DFT results

formula & system & theory & result \\
\hline
gaseous CI2 & name: diiodomethylene & ωB97M-V//ωB97X-D3(BJ) & I 5p share of the orbital emptied by vertical ionization 46 %; C 2p share of the orbital emptied by vertical ionization 36 %; C 2s share of the orbital emptied by vertical ionization 16 %; root-mean-square radius of the orbital emptied by vertical ionization 2.0 Å \\
gaseous ReI2 & name: rhenium diiodide & ωB97M-V//ωB97X-D3(BJ) & I 5p share of the orbital emptied by vertical ionization 69 %; Re 5d share of the orbital emptied by vertical ionization 30 %; root-mean-square radius of the orbital emptied by vertical ionization 2.6 Å \\
gaseous [InI3]2 & name: indium triiodide dimer & ωB97M-V//ωB97X-D3(BJ) & I 5p share of the orbital emptied by vertical ionization 98 %; root-mean-square radius of the orbital emptied by vertical ionization 2.9 Å \\
gaseous YI2(OH) & name: hydroxodiiodoyttrium & ωB97M-V//ωB97X-D3(BJ) & I 5p share of the orbital emptied by vertical ionization 96 %; root-mean-square radius of the orbital emptied by vertical ionization 2.8 Å \\
gaseous BMeI2 & name: diiodo(methyl)borane & ωB97M-V//ωB97X-D3(BJ) & I 5p share of the orbital emptied by vertical ionization 99 %; root-mean-square radius of the orbital emptied by vertical ionization 2.4 Å \\
gaseous HOI & name: hypoiodous acid & ωB97M-V//ωB97X-D3(BJ) & I 5p share of the orbital emptied by vertical ionization 79 %; O 2p share of the orbital emptied by vertical ionization 21 %; root-mean-square radius of the orbital emptied by vertical ionization 1.6 Å \\
gaseous SiClI & name: chloroiodosilylene & ωB97M-V//ωB97X-D3(BJ) & I 5p share of the orbital emptied by vertical ionization 41 %; Si 3s share of the orbital emptied by vertical ionization 23 %; Si 3p share of the orbital emptied by vertical ionization 21 %; Cl 3p share of the orbital emptied by vertical ionization 12 %; root-mean-square radius of the orbital emptied by vertical ionization 2.1 Å \\
gaseous CHClBrI & name: bromochloroiodomethane & ωB97M-V//ωB97X-D3(BJ) & I 5p share of the orbital emptied by vertical ionization 83 %; Br 4p share of the orbital emptied by vertical ionization 14 %; root-mean-square radius of the orbital emptied by vertical ionization 1.9 Å \\